Computed values

| Formula | System | Theory | Remark | Lattice constant a [Å] | Lattice constant c [Å] |
|---|---|---|---|---|---|
| hafnium-doped wurtzite Al0.67Sc0.33N (6.25% of the cation sites) with 2.08% compensating cation vacancies | fully relaxed, single Al28Sc16Hf3N48 SQS | HSE06 | not checked against measurements | 3.313 | 4.947 |